First-principles data

compound, space group, theory, r2SCAN band gap with spin-orbit coupling [eV]
Cd3AsI2Cl, Pm, r2SCAN + spin-orbit coupling, 1.27